* Cu2AsF (space group P-4m2, No. 115): DFT-PBE mass per unit volume 5.784 g/cc, average nearest-neighbor distance 2.233 Å, a-axis lattice constant 3.074 Å, c 6.715 Å, mean distance d_avg of the 4 nearest atoms from the As site 2.368 Å
* AlB3As4 (space group P-43m), -3% biaxial strain in the (001) plane: DFT-PBEsol me* 0.31 m0